## tetragonal Cu7Ag (P4/mmm, no. 123)
r2SCAN meta-GGA results
resistivity times mean free path along worst axis: 8.03 ×10⁻¹⁶ Ω m²

## triclinic (NH4)2Zn2P6O18·8H2O (P-1, no. 2)
r²SCAN+SOC results
valence spin splitting: 0.00 meV
valence spin splitting coefficient α: 0.00 eV Å
conduction spin splitting: 0.00 meV
conduction spin splitting coefficient α: 0.00 eV Å

## tetragonal Ti4Cu3Au (P4mm, no. 99)
r2SCAN meta-GGA results
shear modulus: 64.2 GPa
Young's modulus: 168 GPa
Poisson ratio: 0.31
density: 8.10 g/cm³
hydrostatic bulk modulus: 148 GPa
universal anisotropy index: 0.84

## Rb4Au2BiSb (Amm2)
r²SCAN+rVV10 results
elastic constant (C44): 2.0 GPa
elastic constant (C55): 13.7 GPa
elastic constant (C66): 4.9 GPa

## hexagonal NaBeSb (P63/mmc, no. 194)
HSE06 hybrid DFT results
computed least direct gap: 2.13 eV
computed band gap with spin-orbit coupling: 1.27 eV
computed least direct gap with spin-orbit coupling: 2.03 eV

## Sr2Zr3O8 (C2/m)
r²SCAN+SOC results
valence spin splitting: 0.00 meV
valence spin splitting coefficient α: 0.00 eV Å
conduction spin splitting: 0.00 meV
conduction spin splitting coefficient α: 0.00 eV Å

## orthorhombic Cs2NaBi (Cmcm, no. 63)
r²SCAN+rVV10 shifted to the HSE06 gap results
refractive index at 589 nm (along a): 2.70
refractive index at 589 nm (along b): 4.16
refractive index at 589 nm (along c): 3.34

## trigonal Y3ZnAl2 (P-3m1, no. 164)
r2SCAN meta-GGA results
permittivity at 633 nm (ε1): 0.87
permittivity at 633 nm (ε2): 28

## orthorhombic Li2CuTaS4 (Pmn21, no. 31)
r2SCAN meta-GGA results
distance to the next valence band: 0.00 eV

## Heusler Fe2MnGe
r2SCAN meta-GGA results
permittivity at 633 nm (ε1): 0.28
permittivity at 633 nm (ε2): 26

## monoclinic K3Eu(PO4)2 (P21/m, no. 11)
HSE06 hybrid DFT results
computed least direct gap: 2.84 eV

## monoclinic CaCr(PO4)2 (C2/m, no. 12)
r²SCAN+U shifted to the HSE06 gap results
refractive index at 589 nm (at 22° from c): 1.76
refractive index at 589 nm (along b): 2.11
refractive index at 589 nm (at 25° from a): 2.70

## CeCo(PO4)2 (C2/m)
r²SCAN+U results
hole mass (at 12° from c): 5.3 m_e
hole mass (at 12° from the normal to the bc plane): 9.9 m_e
hole mass (along b): 22 m_e

## Ti4ZnC2Bi (P-6m2)
r2SCAN meta-GGA results
width of hyperbolic range: 0.00 eV
mean interband ε2 from 800 to 2500 nm: 45

## cubic Fr2NaSbBr6 (Fm-3m, no. 225), 121Sb Mössbauer resonance
r²SCAN+rVV10 results
isomer shift against InSb (Sb): -9.94 mm/s
quadrupole coupling (Sb): 0.00 mm/s

## tetragonal Sr2ScRh4Sn3 (P-4m2, no. 115)
r2SCAN meta-GGA results
colour CIELAB (L*): 74
colour CIELAB (a*): 0.00
colour CIELAB (b*): -4
colour CIELAB (C*): 4

## popovite (Cu5O2(AsO4)2)
r2SCAN meta-GGA results
mean electron mass: 3.20 electron masses

## ZrNi4 (Imma)
r2SCAN meta-GGA results
nearest neighbours (Ni–Ni): 2.33 Å
nearest neighbours (Zr–Ni): 2.63 Å

## orthorhombic Pb6O4(BO3)(NO3) (Pmmn, no. 59)
r²SCAN+rVV10 shifted to the HSE06 gap results
refractive index at long wavelengths: 2.13
electronic permittivity: 4.52
refractive index at 589 nm: 2.20
birefringence at long wavelengths: 0.135
birefringence at 589 nm: 0.158
Abbe number: 20

## Y3Se2S2 (C2/m)
r²SCAN+rVV10 results
width of hyperbolic range: 0.12 eV
mean interband ε2 from 800 to 2500 nm: 3.2

## tetragonal Ba2HfTiN4 (P4mm, no. 99)
r2SCAN meta-GGA results
elastic constant (C11): 180 GPa
elastic constant (C12): 127 GPa
elastic constant (C13): 72.5 GPa
elastic constant (C33): 132 GPa
elastic constant (C44): 36.5 GPa
elastic constant (C66): 118 GPa

## tetragonal ZrRh5Ga4 (P4/mmm, no. 123)
r2SCAN meta-GGA results
colour CIELAB (L*): 76
colour CIELAB (a*): 0.00
colour CIELAB (b*): 2
colour CIELAB (C*): 2

## tetragonal La2Ir4Sb3As (P-4m2, no. 115)
r2SCAN meta-GGA results
states at the Fermi level: 0.52 per eV per atom

## CsHgCl2 (I4/mmm)
r²SCAN+rVV10 results
volume: 32.2 Å³ per atom